Computed values

amorphous HfO2 with 6.7 OH per nm², reaction HfCl4 → HfCl3* + Cl* at a full inhibitor layer of butanoic acid (bound by nPrCOOH + OH* → C4H7O2* + H2O; 5.0 per nm²), 1.19 nm² cell, gas at 10 Pa
functional: transition-state theory on ωB97M-V//r2SCAN+rVV10
remark: not checked against measurements; from a constrained structure, not a true saddle; in the adsorbed product the ligand only bridges to the surface; one patch of a glass that a learned potential made; other bonds change too; the inhibitors move aside, over an unknown barrier; the product can fall back, so it assumes a further step that takes 1 s; the top may be a constrained point on the way into the layer; the top of the way in, as none of the reaction's own was located; with estimated vibrations
log10 of the net rate per site in s⁻¹ at 150 °C, for this reaction in the absence of competing ones: -3.8
log10 of the net rate per site in s⁻¹ at 250 °C, for this reaction in the absence of competing ones: -3.4
log10 of the net rate per site in s⁻¹ at 350 °C, for this reaction in the absence of competing ones: -4.4

α-cristobalite SiO₂(101) with a surface NH₂ density of 4.9 nm⁻², tricarbonyl(trimethylenemethane)ruthenium adsorbed, 1.63 nm² cell
functional: ωB97M-V//r2SCAN+rVV10
remark: not checked against measurements; the slab has a lower form; the surface is metastable, as it has a lower form
non-dissociative adsorption energy (negative if bound): -0.60 eV